## Ga5N3P2 (space group No. 160)
PBEsol results
lattice constant a: 3.435 Å
c: 42.78 Å

## CrWN2 (space group No. 8), aluminum-on-chromium substitution (Al_Cr), 1 in 8
PBEsol results
lattice constant a: 4.923 Å
b-axis lattice constant: 2.870 Å
c: 5.502 Å
average distance from the impurity site to the 6 nearest atoms: 2.041 Å
change in average atomic volume: -0.085 %

## Ru2Al3 (space group No. 139), silver-on-aluminum substitution (Ag_Al) (next to 6 Al and 8 Ru), 1 in 15
r2SCAN results
lattice constant a: 3.097 Å
c: 14.28 Å
average distance from the impurity site to the 14 nearest atoms: 2.822 Å
change in average atomic volume: 1.319 %

## Pd4CuAl3 (space group P4/mmm)
r2SCAN results
lattice constant a: 3.025 Å
c: 12.16 Å

## FeNi7 (space group P4/mmm)
r2SCAN results
lattice constant a: 4.957 Å
c: 3.476 Å

## BaLaO (space group No. 129), carbon-on-oxygen substitution (C_O), 1 in 8
r2SCAN results
lattice constant a: 4.255 Å
c: 13.71 Å
average distance from the impurity site to the 4 nearest atoms: 2.373 Å
change in average atomic volume: 2.482 %

## Zn7Se2Te5 (space group No. 8)
r2SCAN results
lattice constant a: 7.341 Å
b-axis lattice constant: 4.238 Å
c: 24.31 Å

## RhPd3As8 (space group No. 148), platinum-on-palladium substitution (Pt_Pd), 1 in 6
r2SCAN results
lattice constant a: 8.475 Å
c: 10.44 Å
average distance from the impurity site to the 6 nearest atoms: 2.516 Å
change in average atomic volume: -0.083 %